At the ωB97M-V//ωB97X-D3(BJ) level, the gas-phase dissociation GaMe(nPr)⁺ → GaMe⁺ + nPr (remark: not checked against measurements) shows a dissociation energy D_0 of 3.28 eV.